DFT results

1. the reaction RhO(Cp)* → Rh(Cp)* + O* on Rh(211): harmonic transition-state theory on r²SCAN+rVV10//rev-vdW-DF2 (remark: the same calculation in rev-vdW-DF2 missed its lab check on barriers; a bond is so stretched that an adsorbate may be little more than its pieces; the barrier may be far too high, as the path may not begin at the reactant's lowest pose; the slab's lower magnetic state isn't used) log10(kf/s⁻¹) at 200 °C 6.6, log10(kf/s⁻¹) at 300 °C 7.8, log10(kf/s⁻¹) at 400 °C 8.6
2. interstitial C at the Σ3 (112)[1-10] symmetric tilt grain boundary in fluorite CoSi2, 1.04 nm² per solute atom: RPBE (remark: not checked against measurements; the fracture surfaces are metastable) Rice-Wang change in work of separation per solute atom, solute at its most stable site on either fracture surface (negative if embrittling) -1.04 eV
3. InAs (F-43m) with Be on 1.56% of the In sites (2.8×10²⁰ cm⁻³), periodic array of neutral dopants, at the undoped r2SCAN+rVV10 lattice, no spin-orbit coupling: DFT-r2SCAN (remark: the same calculation in HSE06 missed its lab check) computed ΔEg on doping (host-like band edges) 0.019 eV
4. diamond cubic Si (space group Fd-3m), interstitial Tc, charge 0, spin 1/2, about D2d symmetry, nucleus: Si with 4 Si at 2.36 Å, 5.93 Å from the atom with the most spin, mean of 8 alike: DD-PBE0 on HSE06 geometries (remark: sensitive to the k-mesh) site spin magnetisation (Voronoi-cell integration) 0.007 electrons
5. the aqueous cleavage of the Si-C bond of Si(OH)3-CH2SiH3 (a cluster model of SiC or SiCO) by HF, no further explicit waters, etchant at 1 mol/L, associative path: DLPNO-CCSD(T)/CBS//B3LYP-D4 plus ωB97M-V/SMD solvation (remark: this method missed its lab check) Δ‡G at 25 °C (greatest increase from the reactants or any preceding local minimum) 166.0 kJ mol⁻¹, log10 k (Eyring, per bond, k in s⁻¹, 25 °C, 1 M etchant) -16.3
6. iPrOH adsorbed on a free monolayer of WSe2, undissociated, 0.66 molecules/nm²: r²SCAN+rVV10 deformation energy of the surface 0.00 eV, distortion energy of the adsorbate, E_dist,ads 0.00 eV, interaction energy between the deformed adsorbate and the deformed surface -0.34 eV, E_ads,nl (nonlocal dispersion part of the adsorption energy) -0.23 eV
7. SiMe3Cl adsorbed on hydroxylated β-Ga2O3(010), with 5.8 terminal OH and 5.8 bridging OH per nm², undissociated, 0.73 molecules/nm²: r²SCAN+rVV10 (remark: at best metastable, as a reacted form is lower in r2SCAN+rVV10) deformation energy of the surface 0.06 eV, distortion energy of the adsorbate, E_dist,ads 0.03 eV, interaction energy between the deformed adsorbate and the deformed surface -0.78 eV, E_ads,nl (nonlocal dispersion part of the adsorption energy) -0.39 eV
8. gas-phase dissociative electron attachment e⁻ + InCl2(Me-amd) → InCl(Me-amd) + Cl⁻, Me-amd: N,N'-dimethylacetamidinato: r²SCAN-D4//ωB97X-D3(BJ) (remark: not checked against measurements) thermochemical threshold at 0 K 0.40 eV
9. beta-trisilicon tetranitride (space group No. 176), germanium on the silicon site complexed with phosphorus on the silicon site, in the q = -1 charge state: DFT-r2SCAN net Bader charge of one nitrogen atom located 0.9 Å from the centre of the defect -1.99 e, net Bader charge of one nitrogen atom located 1.9 Å from the centre of the defect -2.25 e, N Bader charge (mean of 2 atoms, 2.5 Å from defect centre) -2.23 e, net Bader charge of one nitrogen atom located 2.6 Å from the centre of the defect -2.13 e, Si Bader charge (mean of 2 atoms, 2.6 Å from defect centre) 3.11 e, net Bader charge of one nitrogen atom located 3.0 Å from the centre of the defect -2.09 e
10. isolated system of one neutral oxygen atom and one neutral manganese atom, energies in the center-of-mass system, collision at zero impact parameter, lowest state found: scalar-relativistic r²SCAN (remark: not checked against measurements) minimum internuclear distance at a collision energy of 1 eV 1.240 Å, minimum internuclear distance at a collision energy of 3 eV 1.198 Å, minimum internuclear distance at a collision energy of 10 eV 1.094 Å, minimum internuclear distance at a collision energy of 30 eV 0.927 Å, minimum internuclear distance at a collision energy of 100 eV 0.721 Å, minimum internuclear distance at a collision energy of 300 eV 0.550 Å
11. NiCl2(10-14) with one added NiCl2 unit, reaction Ni(CO)* + CO(g) → Ni(CO)2* at the added Ni atom (originally bonded to 4 Cl), 1.44 nm² cell: r²SCAN+rVV10 (remark: not checked against measurements; another spin state is close in energy) ΔE_uptake of the ligand -0.82 eV
12. isolated system of one neutral potassium atom and one neutral iron atom, energies in the center-of-mass system, collision at zero impact parameter, lowest state found: scalar-relativistic ωB97M-V (remark: not checked against measurements) minimum internuclear distance at a collision energy of 1 eV 2.066 Å, minimum internuclear distance at a collision energy of 3 eV 1.782 Å, minimum internuclear distance at a collision energy of 10 eV 1.455 Å, minimum internuclear distance at a collision energy of 30 eV 1.189 Å, minimum internuclear distance at a collision energy of 100 eV 0.908 Å, minimum internuclear distance at a collision energy of 300 eV 0.694 Å
13. ZrSi2 (space group Cmcm), jump of one host Zr atom into a neighboring Zr vacancy, 3.64 Å jump with fractional vector 0, -0.21, -0.5: DFT-PBEsol (remark: not checked against measurements; another atom leaves its site on the way) migration energy Em 5.29 eV
14. the aqueous cleavage of the Si-Ge bond of SiHF2-GeH3 (a cluster model of SiGe) by HF2⁻, 3 further explicit waters, etchant at 1 mol/L, associative path: LC-ωPBE-D3(BJ)/SMD//B3LYP-D4 (remark: this method missed its lab check; ωB97M-V's barriers for Ge and SiGe are far above those from measured etch rates) Δ‡G at 25 °C (greatest increase from the reactants or any preceding local minimum) 60.4 kJ mol⁻¹, log10 k (Eyring, per bond, k in s⁻¹, 25 °C, 1 M etchant) 2.2
15. single Au adatom on bare wurtzite ZnO(10-10), no reaction with the surface: rev-vdW-DF2 (remark: the same calculation in r2SCAN+rVV10 missed its lab check) −E_ads, relative to the free atom (positive for stable adsorption) 1.47 eV
16. O interstitial in a monoclinic HfO2(010) stack sandwiched between TiN(001) electrodes, with 7.5 more O atoms per nm², depth in electrode 2.4 Å (from interface 1), sheet density 9.4×10¹³ cm⁻²: DFT-PBEsol (remark: one site in one model; the defect moves or rebonds away from this site; includes a wider rearrangement of the stack; not checked against measurements) E_form (EF = electrode Fermi level, μ referenced to molecular O2) -0.85 eV